[rev-vdW-DF2] As2Se3 (C2/m), sheet, 3 layers: ionization energy = 5.2 eV
[DFT-PBEsol] altaite (PbTe): longitudinal speed of sound in a polycrystal = 3.124 km/s, transverse speed of sound in a polycrystal = 1.806 km/s, elastic Debye temperature = 185.3 K; vs measured: longitudinal speed of sound 2910 m/s (300 K, ultrasonic pulse-echo), transverse speed of sound 1.61 km/s (300 K, ultrasonic pulse-echo), Debye temperature 130 K (calorimetric, average over 20-260 K)
[AM05] tetragonal Li₂NaKSe₂ (#99), neutral K-on-Na antisite defect, 24-atom supercell, referenced to the pure elements (remark: doubtful: it includes the strain energy of another functional's geometry): formation energy = -0.2 eV
[PBE+D3(BJ)] orthorhombic MoW₂TaSe₈ (#25), neutral W vacancy (site 1 of 2), 24-atom supercell, referenced to the pure elements: formation energy = 3.5 eV
[DFT-PBEsol] tetragonal GeSiO₄(110) (#109), film 6.5 angstroms in thickness: surface energy = 1.1 J/m2
[HSE06@PBE] monoclinic HgP₄(010) (#14), film 13.0 angstroms in thickness: calculated smallest direct gap = 1.028 eV
[PBE0@PBE] α-PbF₂ (#62), In substituting for Pb, 12.5% In doping: calculated widest gap near the Fermi level = 2.750 eV, calculated gap between filled and empty levels = 2.082 eV, net spin moment of the cell = 1 μB, largest spin moment on one atom = 0.306 μB; vs measured: undoped PbF2 (CaF2 type, Fm-3m): band gap 5.0 eV (approximate)
[PBE+D3] ε-SnAg₃ (#59), Sb substituting for Sn, 25% Sb doping: density of states within about 0.4 eV of the Fermi level = 0.251 states/eV per atom
[PBE+D3(BJ)] Hf2ZrTiCl12 (P-31m): formation energy = -1.8 eV/atom
[DFT (r2SCAN)] Ti2HfCN2 (I4/mmm): density of states within about 0.4 eV of the Fermi level = 0.357 states/eV per atom
[DFT-PBE] rock-salt RbF (#225), O substituting for F, substituted fraction x = 1/16: net spin moment of the cell = 1 μB, largest spin moment on one atom = 0.902 μB
[DFT (LDA)] BiSbSe2Te, sheet (remark: doubtful): ionization energy = 5.3 eV